ωB97M-V//ωB97X-D3(BJ) predicts that the gas-phase dissociative electron attachment e⁻ + BBr3(NHMe2) → BBr2(NHMe2)⁻ + Br (remark: not checked against measurements) has a thermochemical threshold energy at 0 K of 3.69 eV.
PBE0-D3(BJ)//ωB97X-D3(BJ) predicts that the electron-induced ion-pair dissociation of gaseous Cr(CO)4(OH2) into H2O⁺ and Cr(CO)4⁻ (remark: not checked against measurements) has a thermochemical threshold energy at 0 K of 11.61 eV.
r²SCAN-D4//ωB97X-D3(BJ) gives the gas-phase dissociative ionization e⁻ + ScCp2(SiH3) → ScCp(SiH3) + Cp⁺ + 2 e⁻ (remark: not checked against measurements) a thermochemical threshold energy at 0 K of 12.60 eV.
PBE0-D3(BJ)//ωB97X-D3(BJ) gives the gas-phase dissociative ionization e⁻ + Y(NH2)(OiPr)2 → Y(OiPr)2⁺ + NH2 + 2 e⁻ (remark: not checked against measurements) a thermochemical threshold energy at 0 K of 9.18 eV.
CCSD(T)//ωB97X-D3(BJ) predicts that the gas-phase dissociative electron attachment e⁻ + BMe2(SiMe3) → BMe2 + SiMe3⁻ (remark: not checked against measurements) has a thermochemical threshold energy at 0 K of 2.74 eV.
CCSD(T)//ωB97X-D3(BJ) predicts that the gas-phase dissociative ionization e⁻ + GeEt4 → GeEt3⁺ + C2H5 + 2 e⁻ (remark: not checked against measurements) has a thermochemical threshold energy at 0 K of 9.46 eV.
ωB97M-V//ωB97X-D3(BJ) predicts that the gas-phase dissociative ionization e⁻ + SiCl3(iPr-amd) → SiCl3⁺ + iPr-amd + 2 e⁻ (iPr-amd: N,N'-diisopropylacetamidinato) (remark: not checked against measurements) has a thermochemical threshold energy at 0 K of 12.12 eV.
PBE0-D3(BJ)//ωB97X-D3(BJ) predicts that the gas-phase dissociative ionization e⁻ + Si(OMe)3(Me-amd) → Si(OMe)3⁺ + Me-amd + 2 e⁻ (Me-amd: N,N'-dimethylacetamidinato) (remark: not checked against measurements) has a thermochemical threshold energy at 0 K of 10.36 eV.
ωB97M-V//ωB97X-D3(BJ) gives the gas-phase dissociative ionization e⁻ + CoCp(CO)(NMe3) → CoCp(CO) + NMe3⁺ + 2 e⁻ (remark: not checked against measurements; a ground state's spin is unsure) a thermochemical threshold energy at 0 K of 8.39 eV.
B2GP-PLYP-D3(BJ)//ωB97X-D3(BJ) gives the gas-phase dissociative electron attachment e⁻ + Mg(tBu)2 → Mg(tBu) + tBu⁻ (remark: not checked against measurements) a thermochemical threshold energy at 0 K of 2.04 eV.
ωB97M-V//ωB97X-D3(BJ) predicts that the gas-phase dissociative ionization e⁻ + BMe2(Me-amd) → BMe2 + Me-amd⁺ (rearranged) + 2 e⁻ (Me-amd: N,N'-dimethylacetamidinato) (remark: not checked against measurements) has a thermochemical threshold energy at 0 K of 13.33 eV.
ωB97M-V//ωB97X-D3(BJ) gives the gas-phase ion-pair formation e⁻ + SiCl3(iPr-amd) → SiCl3⁻ + iPr-amd⁺ (rearranged) + e⁻ (iPr-amd: N,N'-diisopropylacetamidinato) (remark: not checked against measurements) a thermochemical threshold energy at 0 K of 6.85 eV.
CCSD(T)//ωB97X-D3(BJ) gives the electron-induced dipolar dissociation of gaseous Mo(SiH3)F5 into F⁻ and rearranged Mo(SiH3)F4⁺ (remark: not checked against measurements; some of this molecule's thresholds have a large triples correction) a thermochemical threshold energy at 0 K of 7.64 eV.
PBE0-D3(BJ)//ωB97X-D3(BJ) gives the gas-phase dissociative ionization e⁻ + GeMe3(dmp) → GeMe2(dmp)⁺ + CH3 + 2 e⁻ (dmp: 3-dimethylaminopropyl) (remark: not checked against measurements) a thermochemical threshold energy at 0 K of 7.37 eV.
PBE0-D3(BJ)//ωB97X-D3(BJ) predicts that the gas-phase dissociative ionization e⁻ + Se(NEtMe)2 → Se(NEtMe)⁺ + NEtMe + 2 e⁻ (remark: not checked against measurements) has a thermochemical threshold energy at 0 K of 9.30 eV.
B2GP-PLYP-D3(BJ)//ωB97X-D3(BJ) predicts that electron-induced charge-separating dissociation of the isolated WCl5(THF) complex into WCl5⁻ and THF⁺, with the electron scattered (thf: tetrahydrofuran) (remark: not checked against measurements) has a thermochemical threshold energy at 0 K of 7.24 eV.